Calculated properties

We ran r2SCAN on Sc<sub>4</sub>Ga<sub>2</sub>Ge<sub>3</sub>O<sub>15</sub> (Cc) and found that its bulk modulus B is 158 GPa.
When TaNi<sub>4</sub>Ga (C2/m) is calculated with MACE-MPA-0 (machine-learned potential), the bulk modulus B is 179 GPa.
We ran PBEsol on Sr<sub>4</sub>ZnIn (P4/mmm) and found that its bulk modulus B is 20 GPa.
We ran LDA on InAlSe<sub>3</sub> (R3m) and found that its bulk modulus B is 38 GPa.
We ran PET-OMat-S (machine-learned potential) on FeCo<sub>3</sub> (I4/mmm) and found that its bulk modulus B is 183 GPa.
When FrAgSnCl6 (P312) is calculated with HSE06, the bulk modulus B is 12 GPa.
When TaNb<sub>2</sub>Si<sub>6</sub> (C222) is calculated with PET-OMat-S (machine-learned potential), the bulk modulus B is 175 GPa.
We ran PET-MAD-S 1.6+D3(BJ) (machine-learned potential) on Bi<sub>4</sub>Te<sub>3</sub>SeS<sub>2</sub> (Cm) and found that its bulk modulus B is 33 GPa.
We ran r2SCAN on Pt<sub>10</sub>In<sub>5</sub>Ga (P2/m) and found that its bulk modulus B is 184 GPa.
We ran MEAM (force field) on Co<sub>3</sub>Ni (Pmmn) and found that its bulk modulus B is 197 GPa.
When Na<sub>2</sub>ScSbS<sub>4</sub> (P2/m) is calculated with MACE-MPA-0+D3(BJ) (machine-learned potential), the bulk modulus B is 49 GPa.
We ran PET-OMat-S (machine-learned potential) on Ga<sub>4</sub>PBi<sub>2</sub>Sb (P-42m) and found that its bulk modulus B is 44 GPa.
As measured, WO3 (P21/c) has a bulk modulus of 27 GPa. We ran r2SCAN on tungsten trioxide (P4/nmm) and found that its bulk modulus B is 177 GPa.
We ran PET-OMat-S (machine-learned potential) on W<sub>5</sub>MoAlNi (Pmm2) and found that its bulk modulus B is 240 GPa.
When MgZrSe<sub>2</sub> (P6<sub>3</sub>/mmc) is calculated with SevenNet-l3i5+D3(BJ) (machine-learned potential), the bulk modulus B is 91 GPa.
We ran PBEsol on potassium hexabromoiridate(IV) (Fm-3m) and found that its bulk modulus B is 17 GPa.
When WRh2Cu (I4/mmm) is calculated with PET-OMAD-S (machine-learned potential), the bulk modulus B is 266 GPa.
When Zn6Hg4SeSTe8 (Cm) is calculated with PET-MAD-S 1.6 (machine-learned potential), the bulk modulus B is 46 GPa.
We ran PBEsol on Ti<sub>2</sub>Ni<sub>2</sub>CuAl<sub>5</sub> (P4/mbm) and found that its bulk modulus B is 135 GPa.
When CaLa<sub>4</sub>Y (P4/mmm) is calculated with PET-MAD-S 1.6 (machine-learned potential), the bulk modulus B is 23 GPa.
When CrAlF<sub>6</sub> (R-3) is calculated with SevenNet-0 (machine-learned potential), the bulk modulus B is 38 GPa.
When Be<sub>2</sub>Ge<sub>2</sub>PSb<sub>2</sub>As (P1) is calculated with PBEsol, the bulk modulus B is 69 GPa.
We ran PBEsol on Mo<sub>2</sub>Pd<sub>3</sub> (I4/mmm) and found that its bulk modulus B is 241 GPa.
When Ti<sub>2</sub>Nb<sub>2</sub>CN<sub>3</sub> (P4/mmm) is calculated with PBEsol, the bulk modulus B is 311 GPa.
We ran PET-OMat-S (machine-learned potential) on Ir<sub>3</sub>Cu<sub>4</sub>Al<sub>3</sub> (P2/m) and found that its bulk modulus B is 151 GPa.
We ran PET-OMAD-S (machine-learned potential) on Mg4Pd2GaAl (P-6m2) and found that its bulk modulus B is 78 GPa.
When Nb<sub>8</sub>Ta<sub>3</sub>AlMo<sub>4</sub> (Pm-3m) is calculated with PET-OMat-S (machine-learned potential), the bulk modulus B is 187 GPa.
When Ti2CSb (P63/mmc) is calculated with PET-MAD-S 1.6 (machine-learned potential), the bulk modulus B is 124 GPa.
We ran PET-OMAD-S (machine-learned potential) on CdHg2SSe2 (Cmc21) and found that its bulk modulus B is 53 GPa.
We ran r2SCAN on Rh<sub>4</sub>As<sub>4</sub>TeSe<sub>3</sub> (R3) and found that its bulk modulus B is 138 GPa.
When Ti<sub>6</sub>TlSnC<sub>2</sub> (Fm-3m) is calculated with HSE06, the bulk modulus B is 167 GPa.
When LiMgCu<sub>12</sub>Al<sub>2</sub> (Imm2) is calculated with PET-OMAD-S (machine-learned potential), the bulk modulus B is 122 GPa.